body-centered tetragonal OZn, +2% biaxial strain in the (001) plane by r2SCAN → lowest optical phonon at the zone centre (negative if imaginary) 71.53 cm⁻¹
S₂Se₂TiZr in P3m1, -1% biaxial strain in the (0001) plane by PBE+D3(BJ) → lowest optical phonon at the zone centre (negative if imaginary) 36.72 cm⁻¹